Crystal & Symmetry & Theory & Result \\
\hline
GaPt$_{6}$Ba$_{2}$B & R$\bar{3}$m & r2SCAN meta-GGA & nearest-neighbour Pt–B distance 2.16 Å; nearest-neighbour Pt–Ga distance 2.60 Å; nearest-neighbour Ba–Pt distance 3.22 Å \\
CaRa$_{4}$Cl$_{10}$ & I4/m & r²SCAN+rVV10 & nearest-neighbour Ca–Cl distance 2.98 Å; nearest-neighbour Ra–Cl distance 3.20 Å \\
CuAgSe & C2/m & r2SCAN meta-GGA & nearest-neighbour Cu–Se distance 2.31 Å; nearest-neighbour Ag–Se distance 2.72 Å \\
Sr3Pt7In2 & R-3m & r2SCAN meta-GGA & nearest-neighbour Pt–In distance 2.71 Å; distance between nearest platinum atoms 2.74 Å; nearest-neighbour Sr–Pt distance 3.23 Å; nearest-neighbour Sr–In distance 3.29 Å \\
RuCoAcO$_{6}$ & P312 & r²SCAN+U & nearest-neighbour Co–O distance 1.89 Å; nearest-neighbour Ru–O distance 1.92 Å; nearest-neighbour Ac–O distance 2.51 Å \\
NiLaP & P6$_{3}$/mmc & r2SCAN meta-GGA & nearest-neighbour Ni–P distance 2.31 Å; nearest-neighbour La–Ni distance 3.10 Å \\
Ga$_{3}$InAu$_{4}$Y$_{2}$ & P$\bar{4}$m2 & r2SCAN meta-GGA & nearest-neighbour Au–Ga distance 2.45 Å; nearest-neighbour Au–In distance 2.71 Å; nearest-neighbour Y–Ga distance 3.25 Å \\
Sc4NS3 & Cmmm & r2SCAN meta-GGA & nearest-neighbour Sc–N distance 2.26 Å; nearest-neighbour Sc–S distance 2.54 Å \\
SnCa$_{3}$Te$_{4}$ & Cmmm & r²SCAN+rVV10 & nearest-neighbour Ca–Te distance 3.18 Å; nearest-neighbour Sn–Te distance 3.18 Å \\
Zn$_{12}$Ag$_{5}$Ca$_{2}$ & R$\bar{3}$m & r2SCAN meta-GGA & distance between nearest zinc atoms 2.58 Å; nearest-neighbour Ag–Zn distance 2.62 Å; distance between nearest silver atoms 2.72 Å; nearest-neighbour Ca–Ag distance 3.15 Å \\
Zr$_{2}$NpK$_{3}$Te$_{6}$ & P$\bar{1}$ & r²SCAN+rVV10 & nearest-neighbour Zr–Te distance 2.92 Å; nearest-neighbour Np–Te distance 3.11 Å; nearest-neighbour K–Te distance 3.39 Å \\
Au$_{5}$La$_{4}$Ba & P4/mmm & r2SCAN meta-GGA & nearest-neighbour La–Au distance 3.17 Å; nearest-neighbour Ba–Au distance 3.53 Å \\
In$_{10}$NiLa$_{2}$ & I4/mmm & r2SCAN meta-GGA & distance between nearest indium atoms 2.71 Å; nearest-neighbour Ni–In distance 2.76 Å; nearest-neighbour La–In distance 3.48 Å \\
VMn3Ni12 & P4/mmm & r2SCAN meta-GGA & distance between nearest nickel atoms 2.46 Å; nearest-neighbour V–Ni distance 2.46 Å; nearest-neighbour Mn–Ni distance 2.49 Å \\
VPa$_{2}$O$_{6}$ & Pnnm & r2SCAN meta-GGA & nearest-neighbour V–O distance 2.07 Å; nearest-neighbour Pa–O distance 2.17 Å \\
Al$_{3}$RuBa & Pm$\bar{3}$m & r2SCAN meta-GGA & nearest-neighbour Ru–Al distance 2.41 Å; nearest-neighbour Ba–Al distance 3.41 Å \\
Tl6Se2IBr2 & C2/m & r²SCAN+rVV10 & nearest-neighbour Tl–Se distance 2.93 Å; nearest-neighbour Tl–Br distance 3.12 Å; nearest-neighbour Tl–I distance 3.43 Å \\
Pu$_{2}$Br$_{2}$Cl$_{3}$ & C2/m & r²SCAN+rVV10 & nearest-neighbour Pu–Cl distance 2.87 Å; nearest-neighbour Pu–Br distance 3.11 Å \\
Li$_{2}$Mn(CO$_{3}$)(SO$_{4}$) & #11 & r²SCAN+U & nearest-neighbour C–O distance 1.27 Å; nearest-neighbour S–O distance 1.47 Å; nearest-neighbour Li–O distance 1.99 Å; nearest-neighbour Mn–O distance 2.13 Å \\
Rb$_{4}$KTl$_{3}$I$_{8}$ & R-3m, rhombohedral & r²SCAN+rVV10 & nearest-neighbour K–I distance 3.51 Å; nearest-neighbour Tl–I distance 3.51 Å; nearest-neighbour Rb–I distance 3.62 Å \\
CdAgRbSe$_{2}$ & Cmme & r²SCAN+rVV10 & nearest-neighbour Ag–Se distance 2.47 Å; nearest-neighbour Cd–Se distance 2.70 Å; nearest-neighbour Rb–Se distance 3.55 Å \\
MgAgBr$_{3}$ & P$\bar{3}$1m & r²SCAN+rVV10 & nearest-neighbour Ag–Br distance 2.59 Å; nearest-neighbour Mg–Br distance 2.68 Å \\
In$_{5}$AgCa$_{6}$ & P2/m & r2SCAN meta-GGA & nearest-neighbour Ca–Ag distance 3.25 Å; nearest-neighbour Ca–In distance 3.27 Å \\
Ag$_{5}$CuSc$_{6}$ & Immm & r2SCAN meta-GGA & nearest-neighbour Sc–Cu distance 2.86 Å; nearest-neighbour Sc–Ag distance 2.90 Å \\
Al$_{2}$ZnSiO$_{6}$ & C2/c & r2SCAN meta-GGA & nearest-neighbour Si–O distance 1.59 Å; nearest-neighbour Al–O distance 1.71 Å; nearest-neighbour Zn–O distance 1.96 Å \\
Ca$_{6}$Si$_{5}$N$_{2}$ & Pmmn & r2SCAN meta-GGA & nearest-neighbour Si–N distance 1.74 Å; nearest-neighbour Ca–N distance 2.29 Å; distance between nearest silicon atoms 2.39 Å; nearest-neighbour Ca–Si distance 2.90 Å \\
SnCu$_{2}$Pd$_{9}$ & P4/mmm & r2SCAN meta-GGA & nearest-neighbour Pd–Cu distance 2.69 Å; distance between nearest palladium atoms 2.70 Å; nearest-neighbour Pd–Sn distance 2.79 Å \\
PaCs$_{2}$I$_{2}$Cl$_{4}$ & I4/mmm & r²SCAN+rVV10 & nearest-neighbour Pa–Cl distance 2.63 Å; nearest-neighbour Pa–I distance 3.04 Å; nearest-neighbour Cs–Cl distance 3.91 Å \\
TiLa$_{3}$O$_{4}$Cl$_{5}$ & Pnma & r2SCAN meta-GGA & nearest-neighbour Ti–O distance 1.83 Å; nearest-neighbour La–O distance 2.27 Å; nearest-neighbour La–Cl distance 2.98 Å; nearest-neighbour O–Cl distance 3.09 Å \\
SnCuPdNi & I$\bar{4}$m2 & r2SCAN meta-GGA & nearest-neighbour Ni–Cu distance 2.69 Å; nearest-neighbour Ni–Sn distance 2.69 Å; nearest-neighbour Pd–Cu distance 2.69 Å \\
Al$_{2}$GaY & P4/mmm & r2SCAN meta-GGA & distance between nearest aluminum atoms 2.99 Å; nearest-neighbour Y–Ga distance 2.99 Å \\
ZnRh$_{4}$Ge$_{2}$ & P4/mmm & r2SCAN meta-GGA & nearest-neighbour Rh–Ge distance 2.52 Å; nearest-neighbour Rh–Zn distance 2.55 Å \\